{"formula": "monoclinic gallium(III) sulfide", "case": "(010)-oriented surface, 13.1 Å thick layer", "xc": "GGA-PBEsol", "remark": "doubtful: it includes the strain energy of another functional's geometry", "surface energy σ [J m⁻²]": 0.48}
{"formula": "SSe3SnV", "sg": "Cm", "case": "two-dimensional structure, 2-layer slab", "xc": "PBE+D3(BJ)", "cleavage energy [J m⁻²]": 0.47}
{"formula": "ordered SrSe0.75S0.25", "sg": "Pm-3m", "xc": "PET-OMAD-S+D3(BJ) (machine-learned potential)", "Voigt–Reuss–Hill shear modulus [GPa]": 30.12, "Young's modulus (Voigt–Reuss–Hill average) [GPa]": 75.20, "highest Gamma-point phonon wavenumber of the calculated cell [cm⁻¹]": 178.8, "alloy formation enthalpy from the Fm-3m parent compounds SrSe and SrS [meV/atom]": 10.02, "polycrystalline Poisson's ratio ν (Hill average)": 0.248, "longitudinal sound speed in the polycrystalline material [km/s]": 4.413}
{"formula": "Ge5Si", "sg": "P6_3mc", "case": "Mn_Si, substitution level 1/6", "xc": "GGA-PBE", "remark": "doubtful: the moment doesn't fit the electron count, so bands are partly filled on this k-mesh", "calculated HOMO-LUMO gap [eV]": 0.000}
{"formula": "Au2P3", "sg": "C2/m", "case": "C_P (3-fold site), substitution level 1/18", "xc": "r²SCAN", "substitutional energy [eV]": 1.74}
{"formula": "BiSbTe3", "sg": "P2/m", "case": "two-dimensional structure, 2-layer slab", "xc": "PBEsol+D3(BJ)", "ionization energy [eV]": 4.87}
{"formula": "AsGeSe", "case": "two-dimensional structure", "xc": "PBE+D3(BJ)", "electron affinity (EA) [eV]": 3.77}
{"formula": "ordered InAs0.75Sb0.25", "sg": "P3m1", "case": "(11-20)-oriented surface, 11.1 Å thick layer", "xc": "r²SCAN", "calculated VBM–CBM gap [eV]": 0.86}
{"formula": "Na3Cl2Br", "sg": "P-6m2", "case": "neutral Na vacancy (next to 6 Cl), 24-atom cell", "xc": "GGA-PBE", "mean radial displacement of the defect's first coordination shell (positive outward) [angstrom]": 0.136, "maximum change in position of a host atom [angstrom]": 0.537}
{"formula": "AlAs3Ga3N", "sg": "Cm", "xc": "GGA-PBE", "mean nearest-neighbour (NN) separation for gallium [angstrom]": 2.048, "mean nearest-neighbour (NN) separation for aluminum [angstrom]": 1.926}
{"formula": "ordered Hf0.25Zr0.75O2", "sg": "I-42m", "case": "v_O^{0} (next to 2 Zr), supercell size: 24 atoms, reference: pure elements", "xc": "r²SCAN", "remark": "doubtful: it includes the strain energy of another functional's geometry", "defect formation energy [eV]": 6.40}
{"formula": "NiPdSi2", "sg": "P2_1", "case": "(100)-oriented surface, 9.0 Å thick layer", "xc": "GGA-PBEsol", "surface energy σ [J m⁻²]": 1.12}
{"formula": "SbPbAsO6", "sg": "P312", "case": "(11-20) surface, 7.8 Å film", "xc": "r²SCAN", "surface energy σ [J m⁻²]": 0.99}
{"formula": "PtSn2Zn", "sg": "P-3m1", "case": "(11-20)-oriented surface, 6.6 Å thick layer", "xc": "GGA-PBE", "surface energy σ [J m⁻²]": 0.74}
{"formula": "SnCSi6", "sg": "R3m", "case": "(11-20) surface, 7.5 Å film", "xc": "GGA-PBEsol", "mean nearest-neighbour distance [angstrom]": 2.116, "slab thickness between the outermost nuclei [angstrom]": 5.755, "shortest interatomic distance d_min [angstrom]": 1.887}
{"formula": "HfSnS4", "sg": "Imma", "case": "(110) surface, 7.8 Å film", "xc": "r²SCAN", "electron affinity (EA) [eV]": 5.23}
{"formula": "Mg2SnSiN4", "sg": "I-4", "case": "under +3% of biaxial strain in the (001) plane", "xc": "GGA-PBEsol", "lattice parameter a [angstrom]": 4.852, "unit-cell parameter c [angstrom]": 8.402}
{"formula": "TiMo4", "sg": "Fmmm", "case": "(010) surface, 6.8 Å film", "xc": "GGA-PBE", "calculated VBM–CBM gap [eV]": 0.00}
{"formula": "Sn2Si2Ge3C", "sg": "Cm", "xc": "GGA-PBE", "density of electronic states g(E) within roughly 0.4 eV on either side of the Fermi level [states/eV per atom]": 0.214, "highest Gamma-point phonon wavenumber of the calculated cell [cm⁻¹]": 509.4}
{"formula": "FeI3", "sg": "P-31m", "case": "neutral C interstitial, 24-atom cell", "xc": "rev-vdW-DF2", "density of electronic states g(E) within roughly 0.4 eV on either side of the Fermi level [states/eV per atom]": 0.962, "spin polarization near the Fermi level [%]": -34.78, "net spin magnetization integrated over the cell [μ_B]": 13.73, "maximum local spin moment [μ_B]": 3.286}
{"formula": "CoCu", "sg": "C2/m", "case": "(100)-oriented surface, 16.2 Å thick layer", "xc": "AM05", "workfunction [eV]": 4.76}
{"formula": "Al5Cu2Ni3", "sg": "P4/mmm", "case": "(110)-oriented surface, 4.1 Å thick layer", "xc": "WC", "density of electronic states g(E) within roughly 0.2 eV on either side of the Fermi level [states/eV per atom]": 0.422}
{"formula": "Te4Zr5", "sg": "I4/m", "case": "(110)-oriented surface, 15.2 Å thick layer", "xc": "PET-OMAD-S (machine-learned potential)", "surface energy σ [J m⁻²]": 0.59}
{"formula": "ordered In0.2Ga0.8Sb", "sg": "R3m", "case": "(11-20)-oriented surface, 6.7 Å thick layer", "xc": "GGA-PBEsol", "remark": "doubtful: it includes the strain energy of another functional's geometry", "surface energy σ [J m⁻²]": 0.55}